PBEsol run on PdTh (Pnma), platinum substituting for palladium, 1 in 16 finished: near-Fermi-level density of states (DOS, window half-width ≈ 0.4 eV) = 0.877 states/eV per atom
LDA run on (10-10)-oriented wurtzite magnesium telluride surface, 16.0 Å film finished: calculated energy band gap = 2.18 eV; vs experimental value: bulk MgTe (β, wurtzite, P63mc): band gap 3.49 eV (direct)
SevenNet-l3i5 (machine-learned potential) run on Se₂TaTe₂W (P-6m2), vanadium substituting for tungsten, 1 in 4 (remark: doubtful: it includes the strain energy of another functional's geometry) finished: energy of substitution = -0.72 eV
PBE run on tin carbide (P6₃mc), neutral native tin interstitial, 36-atom cell finished: largest displacement magnitude among host-lattice atoms = 1.769 Å